Computed values

TbAl3(BO3)4 [R32] by r²SCAN → √⟨u_c²⟩ of Tb at 298 K 0.070 angstrom, rms displacement of Tb perpendicular to c at 298 K 0.072 angstrom, √⟨u_c²⟩ of Al at 298 K 0.061 angstrom, rms displacement of Al perpendicular to c at 298 K 0.057 angstrom, √⟨u_c²⟩ of B at 298 K 0.071 angstrom, rms displacement of B perpendicular to c at 298 K 0.059 angstrom
BeCdSn2As4 [I-42m] by r2SCAN+rVV10 → √⟨u_c²⟩ of Be at 298 K 0.104 angstrom, rms displacement of Be perpendicular to c at 298 K 0.106 angstrom, √⟨u_c²⟩ of Cd at 298 K 0.124 angstrom, rms displacement of Cd perpendicular to c at 298 K 0.113 angstrom, √⟨u_c²⟩ of Sn at 298 K 0.098 angstrom, rms displacement of Sn perpendicular to c at 298 K 0.094 angstrom
monoclinic BaSr5O6 [C2/m] by r²SCAN → rms displacement of O along the a axis at 298 K 0.092 angstrom, rms vibrational amplitude of O in the b direction at 298 K 0.092 angstrom, √⟨u_c²⟩ of O at 298 K 0.093 angstrom
monoclinic CuBSe2 [C2/m] by r²SCAN → rms displacement of Se along the a axis at 298 K 0.093 angstrom, rms vibrational amplitude of Se in the b direction at 298 K 0.103 angstrom, √⟨u_c²⟩ of Se at 298 K 0.106 angstrom